Compound; Symmetry; Case; Functional; Remark; Substitutional energy [eV]
C15 Laves phase V2Ta; -; antimony at the vanadium position, 1 in 16; r²SCAN+rVV10+SOC; -; -0.71
Sn2Sr3O7; Cmcm; rubidium at the strontium position (5-fold site), 1 in 6; MACE-MPA-0 (machine-learned potential); -; 4.37
α-IrLi2O3; C2/m; hafnium at the iridium position, 1 in 6; HSE06; doubtful: it includes the strain energy of another functional's geometry; -8.04
Sn2PdAu3In3; P3m1; antimony at the tin position (10-fold site), 1 in 8; PBEsol; -; 0.39
SnC2O4; C2/c; phosphorus at the carbon position, 1 in 12; LDA; doubtful: it includes the strain energy of another functional's geometry; -0.18
Al4RhYGe2; R-3m; nickel at the rhodium position, 1 in 4; r²SCAN+rVV10; doubtful; 0.85
orthorhombic GeS; Pnma; bismuth at the germanium position, 1 in 16; r2SCAN; doubtful: it includes the strain energy of another functional's geometry; 0.77
AlZn3Pd4Sr2; P-4m2; thallium at the aluminum position, 1 in 4; HSE06; doubtful: it includes the strain energy of another functional's geometry; 0.73
AuZr2Ge2; P4/mbm; titanium at the zirconium position, 1 in 12; optB88-vdW; doubtful: it includes the strain energy of another functional's geometry; 0.64
KGeH3; P21/m; indium at the germanium position, 1 in 6; LDA; doubtful: it includes the strain energy of another functional's geometry; 1.26
MnTi6P2; P31m; vanadium at the titanium position (12-fold site), 1 in 18; HSE06; doubtful: the cells may differ in a second way, such as a distortion that only some of them made, so their differences needn't come from the stated change; -0.36
AgZr2S4; I41/amd; tantalum at the zirconium position, 1 in 8; r2SCAN; -; 2.23
A15 IrCr3; -; aluminum at the iridium position, 1 in 8; optPBE-vdW; -; -0.16
Ag3Ca3As2Sb; P31m; zinc at the silver position, 1 in 18; TM; doubtful: it includes the strain energy of another functional's geometry; 0.81
Co2ZrBSi; I4mm; gallium at the boron position, 1 in 5; r²SCAN+SOC; doubtful: it includes the strain energy of another functional's geometry; 1.13
InAgMg2Te4; I-42m; germanium at the indium position, 1 in 4; PBEsol+D3(BJ); doubtful: it includes the strain energy of another functional's geometry; 1.18
Pt2VSe4Te2; C2/m; sulfur at the tellurium position, 1 in 6; rVV10; -; -0.64
WNb5C2N4; Imm2; tantalum at the niobium position (site 1 of 3), 1 in 10; PBEsol; -; -0.03
AlInB4N6; P3m1; gallium at the aluminum position, 1 in 4; SG4; doubtful: it includes the strain energy of another functional's geometry; 1.81
Al5Ir4Nb; P4/mmm; cadmium at the aluminum position (site 3 of 3), 1 in 20; HSE06; -; 2.93
Hf3SrN4; P63/mmc; oxygen at the nitrogen position (6-fold site), 1 in 24; r²SCAN+rVV10; doubtful: it includes the strain energy of another functional's geometry; -1.31
RuRhCoAl3; P4mm; Zn substituting for Al (next to 4 Rh and 4 Ru), 1 in 12; PBEsol; -; 1.49
Y2TaPt4Ge3; C222; Bi substituting for Ge (5-fold site), 1 in 9; r2SCAN; -; 1.58
ZnGeAs2; P-4m2; bismuth at the germanium position, 1 in 8; PET-OMAD-S (machine-learned potential); -; 0.85